Computed values

- wurtzite GaN [P63mc], Li on Ga's site next to interstitial Li, charge +1, spin 1, about Cs symmetry, nucleus: Li with 3 N at 1.96 to 2.04 Å, 1 Li at 2.09 Å and 4 Ga at 2.43 to 2.63 Å, part of the defect, 1.96 Å from the atom with the most spin: DD-PBE0 on HSE06 geometries ⁷Li isotropic hyperfine coupling constant 4.12 MHz, axial component b of the ⁷Li hyperfine tensor (A∥ = A_iso + 2b) 1.92 MHz, ⁷Li quadrupolar coupling constant CQ -0.26 MHz, integrated spin magnetization in the atom's Voronoi volume 0.029 electrons
- AlN, pair made of the N vacancy and a Li dopant on an Al site, charge -2, spin 1/2, about Cs symmetry, nucleus: Li with 3 N at 1.98 to 2.02 Å, part of the defect, 3.14 Å from the atom with the most spin: DD-PBE0 on HSE06 geometries ⁷Li isotropic hyperfine coupling constant -0.89 MHz, axial component b of the ⁷Li hyperfine tensor (A∥ = A_iso + 2b) 0.63 MHz, ⁷Li quadrupolar coupling constant CQ -0.26 MHz, integrated spin magnetization in the atom's Voronoi volume 0.019 electrons
- β-Ga2O3, pair made of a S dopant on an O site and a Li dopant on a Ga site, charge -1, spin 1/2, on the Ga site with 4 O at a mean 1.84 Å and the O site with 3 Ga at a mean 1.91 Å, about Cs symmetry, nucleus: Li with 3 O at 1.82 to 1.83 Å and 1 S at 2.37 Å, part of the defect, 2.37 Å from the atom with the most spin: DD-PBE0 on HSE06 geometries (remark: this charge is never the stable one) ⁷Li isotropic hyperfine coupling constant -2.08 MHz, axial component b of the ⁷Li hyperfine tensor (A∥ = A_iso + 2b) 1.71 MHz, ⁷Li quadrupolar coupling constant CQ -0.38 MHz, integrated spin magnetization in the atom's Voronoi volume 0.010 electrons
- monoclinic HfO2, pair made of an interstitial Li atom and an Y dopant on a Hf site, charge -1, spin 1/2, about C1 symmetry, nucleus: Li with 5 O at 1.84 to 2.12 Å and 2 Hf at 2.44 to 2.59 Å, part of the defect, 2.44 Å from the atom with the most spin: DD-PBE0 on HSE06 geometries (remark: this charge is never the stable one) ⁷Li isotropic hyperfine coupling constant -0.23 MHz, axial component b of the ⁷Li hyperfine tensor (A∥ = A_iso + 2b) 0.69 MHz, ⁷Li quadrupolar coupling constant CQ -0.31 MHz, integrated spin magnetization in the atom's Voronoi volume 0.008 electrons